Calculated properties

We ran PBEsol on tungsten aluminum boride [Cmcm] and found that its full-QHA α$_V$/3 at 300 K (PBEsol) is 7.0 ppm/K and its absolute ratio of negative- to positive-Grüneisen mode contributions to thermal expansion at 300 K (PBEsol) is 0.0 %.
When Tb2Mo2C3 [C2/m] is calculated with PBEsol, the full-QHA α$_V$/3 at 300 K (PBEsol) is 5.7 ppm/K, the proportion of the expansion from γ > 0 modes offset by γ < 0 modes at 300 K in PBEsol is 0.0 % and the PBEsol magnitude of the mean linear thermal expansivity at T = 300 K is 5.6 ppm/K.
When SnPbCa [Cmcm] is calculated with PBEsol, the full-QHA α$_V$/3 at 300 K (PBEsol) is 26.4 ppm/K, the proportion of the expansion from γ > 0 modes offset by γ < 0 modes at 300 K in PBEsol is 0.0 % and the PBEsol adiabatic pressure derivative of temperature (∂T/∂p)_S at 300 K is 13.4 K/GPa.
When Hg$_4$RhLi$_3$ [Im$\bar{3}$m] is calculated with PBEsol, the full-QHA α$_V$/3 at 300 K (PBEsol) is 26.0 ppm/K, the proportion of the expansion from γ > 0 modes offset by γ < 0 modes at 300 K in PBEsol is 0.0 % and the B(0 K)·[α$_V$(300 K)/3]² calculated with PBEsol is 35.8 J/(m³ K²).
When Pb$_2$Hg$_2$TmNa$_3$ [Pn$\bar{3}$m] is calculated with PBEsol, the full-QHA α$_V$/3 at 300 K (PBEsol) is 29.0 ppm/K, the absolute ratio of negative- to positive-Grüneisen mode contributions to thermal expansion at 300 K (PBEsol) is 0.0 % and the PBEsol adiabatic pressure derivative of temperature (∂T/∂p)_S at 300 K is 13.3 K/GPa.
When AcAlCaO$_4$ [I4mm] is calculated with PBEsol, fully quasi-harmonic, the full-QHA α$_V$/3 at 300 K (PBEsol) is 11.3 ppm/K.
When Sc2PtGa3 [P3m1] is calculated with PBEsol, fully quasi-harmonic, the full-QHA α$_V$/3 at 300 K (PBEsol) is 11.8 ppm/K.
We ran PBEsol, fully quasi-harmonic on ZrGe [Fm-3m] and found that its full-QHA α$_V$/3 at 300 K (PBEsol) is 8.0 ppm/K.
We ran PBEsol on RhLa [Pm$\bar{3}$m] and found that its full-QHA α$_V$/3 at 300 K (PBEsol) is 12.7 ppm/K and its proportion of the expansion from γ > 0 modes offset by γ < 0 modes at 300 K in PBEsol is 25 %.
When oP10-chromium tetraboride is calculated with PBEsol, fully quasi-harmonic, the full-QHA α$_V$/3 at 300 K (PBEsol) is 5.3 ppm/K.
When LaLiI$_2$ [R$\bar{3}$m] is calculated with PBEsol, fully quasi-harmonic, the full-QHA α$_V$/3 at 300 K (PBEsol) is 33.0 ppm/K.
When NbRh3 [Pm-3m] is calculated with PBEsol, fully quasi-harmonic, the full-QHA α$_V$/3 at 300 K (PBEsol) is 7.9 ppm/K.
We ran PBEsol, fully quasi-harmonic on AcK$_2$ClF$_4$ [P4/mmm] and found that its full-QHA α$_V$/3 at 300 K (PBEsol) is 55.4 ppm/K.
We ran PBEsol on TlEr [Pm$\bar{3}$m] and found that its full-QHA α$_V$/3 at 300 K (PBEsol) is 18.7 ppm/K and its proportion of the expansion from γ > 0 modes offset by γ < 0 modes at 300 K in PBEsol is 0.0 %.
We ran PBEsol on PtNbSi [Pnma] and found that its full-QHA α$_V$/3 at 300 K (PBEsol) is 8.2 ppm/K, its proportion of the expansion from γ > 0 modes offset by γ < 0 modes at 300 K in PBEsol is 0.0 % and its PBEsol thermal expansion mismatch with 8 × 10⁻⁶/K (average linear coefficient from 300 to 1000 K) is 0.4 ppm/K.
When BeMoB [I4$_1$md] is calculated with PBEsol, fully quasi-harmonic, the full-QHA α$_V$/3 at 300 K (PBEsol) is 6.7 ppm/K.